Simulation summary

Y0.6Ti0.4O1.7/GaN interface by r²SCAN with hybrid band edges (remark: a learned potential made the glass; this method failed a lab check: barrier for electrons) -> conduction band offset (Y0.6Ti0.4O1.7 relative to GaN) 1.219 eV
Si0.8Al0.2O0.76N0.76/GaN interface by r²SCAN with hybrid band edges (remark: a learned potential made the glass) -> valence band offset (GaN relative to Si0.8Al0.2O0.76N0.76) 0.177 eV
ZrSi2 on In2AsP(110) by r2SCAN meta-GGA -> interfacial energy -0.19 J/m²
cubic NdSe(100)/cubic ZnS(110) interface by r²SCAN+rVV10 -> shortest nearest-neighbour distance across the interface 2.81 Å, potential step due to the interface dipole -1.56 eV
hexagonal Ti(0001)/cubic InP(110) interface by r²SCAN+rVV10 (remark: this method failed a lab check: work of separation) -> work of interfacial separation 2.79 J/m²
cubic GaP(110)/cubic CuBr(110) stack by r²SCAN+rVV10 with HSE06 band edges (remark: not checked against measurements) -> valence band offset (GaP relative to CuBr) 0.08 eV, conduction band offset (GaP relative to CuBr) 0.11 eV
NiBi2/c-BN(001) Schottky junction by r2SCAN meta-GGA -> interfacial energy 5.12 J/m²
1L-BiI3/1L-GeSe by r²SCAN+rVV10 with HSE06 band edges -> conduction band offset (BiI3 relative to GeSe) -1.444 eV
crystalline Be/HfO2, with 4.5 O/nm² at the interface by r2SCAN meta-GGA (remark: a learned potential made the glass) -> work function of the separated electrode 4.088 eV, unrelaxed work of adhesion 2.972 J/m²
crystalline VZrN2/HfO2 by r2SCAN meta-GGA (remark: a learned potential made the glass) -> work function of the separated electrode 2.793 eV, unrelaxed work of adhesion 2.245 J/m²
R-3m PtCoO2(0001) on Fd-3m Co3O4(111) by r²SCAN+rVV10 -> shortest nearest-neighbour distance across the interface 2.08 Å
Pd/β-Ga2O3(001) Schottky junction by r²SCAN with HSE06 band edges (remark: this method failed its lab check) -> electron barrier height 1.42 eV, hole barrier height 2.77 eV; vs observed: Pd on Ga2O3 (β): Schottky barrier for electrons 1.27 eV (single crystal, (010) face, 300 K, internal photoemission)
rhombohedral MgPdF6(01-12)/orthorhombic SiS2(100) stack by r²SCAN+rVV10 with HSE06 band edges -> valence band offset (MgPdF6 relative to SiS2) -3.10 eV, conduction band offset (MgPdF6 relative to SiS2) -2.74 eV
crystalline MoTiN2/HfSiO4, with 7 O/nm² at the interface by r2SCAN meta-GGA (remark: a learned potential made the glass; this method failed its lab check) -> effective work function (EWF) 6.005 eV
interface of K0.5Na0.5NbO3 with SrHf0.5Ge0.5O3, (001) orientation, at the in-plane lattice constant of KTa0.25Sb0.75O3 by a dielectric-dependent hybrid+SOC (remark: this method failed a lab check: barrier for electrons) -> conduction band offset (SrHf0.5Ge0.5O3 relative to K0.5Na0.5NbO3) 3.657 eV
fcc Au(111)/orthorhombic In4Te3(010) interface by r²SCAN+rVV10 -> shortest nearest-neighbour distance across the interface 2.68 Å, potential step due to the interface dipole 0.88 eV